DFT results

| Formula | System | Method | Remark | Result |
|---|---|---|---|---|
| interstitial O atom close to the interface between SiO2 and 4H-SiC(1-100) | in a-SiO2, 4.7 Å from interface 2, nearest neighbours 1 O + 1 Si (q = 0) and 2 Si (q = -2) | HISS | one site in one model; the same calculation in HSE06 missed its lab check | effective correlation energy U for defect charge q = -1 0.06 eV |
| H_i near the HfO2/SiO2/Si0.75Ge0.25(001) interface (Si0.75Ge0.25 strained to Si) | 3.7 Å into the Si0.75Ge0.25 from interface 1, the upper (001) face of Si0.75Ge0.25 against SiO2, bonded to 2 Si at charge +1, bonded to 1 Si at charge -1 | r2SCAN meta-GGA | one site in one model; the same calculation in HSE06 missed its lab check | effective correlation energy U for defect charge q = 0 0.17 eV |
| interstitial H near the interface of amorphous Al2O3 on monolayer MoS2 | 0.3 Å into the monolayer MoS2 from interface 2, bonded to 1 O at charge +1, bonded to 1 S at charge -1 | HISS | one site in one model; includes a wider rearrangement of the stack; its depth differs with its charge; the same calculation in HSE06 missed its lab check | effective correlation energy U for defect charge q = 0 -3.20 eV |
| interstitial Si near the interface of Si4O5N2 on Si(001) | 1.6 Å deep in the Si from interface 1, bonds to 5 Si at charge +2 vs. 4 Si at charge -1 | r2SCAN meta-GGA | one site in one model; the defect moves or rebonds away from this site; the same calculation in HSE06 missed its lab check | effective correlation energy U for defect charge q = 0 1.01 eV; effective correlation energy U for defect charge q = -1 0.34 eV |
| N-vacancy defect near the interface between SiO2 and GaN(1-100) | d_int = 0.5 Å in GaN (interface #1), 1NN shell: 3 Ga, 1 Si | r2SCAN meta-GGA | one site in one model; includes a wider rearrangement of the stack; the carrier is trapped on other atoms nearby; the same calculation in HSE06 missed its lab check | effective correlation energy U for defect charge q = +1 1.44 eV; effective correlation energy U for defect charge q = 0 0.14 eV; effective correlation energy U for defect charge q = -1 1.09 eV |
| a Si vacancy near the interface of SiO2 on Si0.75Ge0.25(110) strained to Si | 4.7 Å into the Si0.75Ge0.25 from interface 1, at a site bonded to 1 Ge + 3 Si | HISS | one site in one model; the same calculation in HSE06 missed its lab check | effective correlation energy U for defect charge q = -1 0.35 eV |
| interstitial indium near the interface between amorphous Al2O3 and the underlying amorphous InGa3Zn2O8 | 5.7 Å into the amorphous InGa3Zn2O8 from interface 2, bonded to 6 O at charge +3, bonded to 1 In + 3 O at charge +1 | TASK | one site in one model; not converged with the cell's size; the same calculation in HSE06 missed its lab check | effective correlation energy U for defect charge q = +2 -0.70 eV |
| interstitial molecular O2 in amorphous In-Ga-Zn-O with In:Ga:Zn of 3:1:1 | averaged over sites bordering voids | r2SCAN meta-GGA | a learned potential made the glass; not checked against measurements, and a related check on crystals missed | effective correlation energy U 0.15 eV |
| a Si vacancy near the interface of Al2O3 on 4H-SiC(0001) | 4.0 Å into the 4H-SiC from interface 2, the C face, (000-1), of 4H-SiC against Al2O3, at a site bonded to 4 C | TASK | one site in one model; the defect moves or rebonds away from this site; includes a wider rearrangement of the stack; involves a charge that breaks a bond of the interface's own; a broken-symmetry spin state; the same calculation in HSE06 missed its lab check | effective correlation energy U for defect charge q = 0 0.33 eV |